non-crystalline In-Ga oxide of metal composition In:Ga = 1:5, Ga atom (bonded to 4 O; 2.65 Å from the defect) at an O vacancy holding one H (charge +1; as H on metal; the missing O was bonded to 3 Ga; nearest metals Ga at 2.0 Å, Ga at 2.2 Å, Ga at 2.7 Å, Ga at 3.0 Å and Ga at 3.3 Å)
functional: r2SCAN
remark: not checked against measurements; a learned potential made the glass; includes a lasting rearrangement of the glass; without the cell's charged background, about 0.2 eV higher per unit of positive charge; with the core hole its sign may differ
initial-state Ga 1s binding-energy shift (relative to its element's mean in the defect-free film): 0.32 eV
initial-state Ga 1s binding-energy shift (relative to the same atom without the defect): 0.07 eV

gaseous LaCl2(NMe2), name: dichloro(dimethylamido)lanthanum
functional: PBE0-D3(BJ)//ωB97X-D3(BJ)
remark: not checked against measurements
vertical ionization energy: 8.27 eV
adiabatic ionization energy: 7.50 eV
vertical electron affinity: 0.90 eV
adiabatic electron affinity: 0.98 eV
anion vertical detachment energy: 1.11 eV